Computed values

r²SCAN gives Hf2Ti3TaN6 [C2/m] a states at Fermi level with spin-orbit coupling of 0.42 per eV per atom and a cohesive energy with spin-orbit coupling of 6.94 eV/atom.

r²SCAN gives YbCdGe [P$\bar{6}$2m] a volume of 22.2 Å³ per atom.

r²SCAN predicts that La5Ga [C2/m] has an electrons per atom (filled shells, Ga 4p) of 1.9 and a band centre from the Fermi level (filled shells, Ga 4p) of -1.61 eV.

r²SCAN predicts that V5FeIr4 [P4/mmm] has a volume of 13.4 Å³ per atom.

r²SCAN gives CoRh$_{2}$Pt$_{3}$ [P2$_{1}$/m] a net moment of 0.81 μB per atom.

r²SCAN+rVV10 predicts that MnInSn$_{2}$Se$_{5}$ [Cmc2$_{1}$] has an elastic constant (C44) of 12.2 GPa, an elastic constant (C55) of 10.2 GPa and an elastic constant (C66) of 13.6 GPa.

r²SCAN gives Au$_{4}$In$_{2}$Ga [Cmcm] a field gradient Vzz (In) of -4.54 ×10²¹ V/m², a field gradient's asymmetry (In) of 0.07, a quadrupole coupling size (In) of 84.8 MHz, a highest NQR line (In) of 14.1 MHz, a field gradient Vzz (Ga) of -10.3 ×10²¹ V/m² and a field gradient's asymmetry (Ga) of 0.98.

r²SCAN predicts that La2NiAl6Si4 [R-3m] has an energy of formation of -0.48 eV per atom.